Simulation summary

compound	symmetry	system	functional	remark	result
gallium arsenide	-	Sb substitutional on Ga, most stable geometry for each charge state	r2SCAN meta-GGA	-	principal value of the isotropic elastic dipole tensor, P, for q = 0 (positive = expansive) 9.9 eV
cristobalite-like germanium diselenide	I-42d	Mn at an interstitial site	HSE06 hybrid DFT	a lower state may be missing; less sure for a partly filled d or f shell; the host's gap may be too narrow; this method missed its lab check	(2+/0) CTL above the VBM 1.43 eV; (2+/0) CTL below the CBM 1.02 eV; (0/2−) CTL above the VBM 2.08 eV; (0/2−) CTL below the CBM 0.37 eV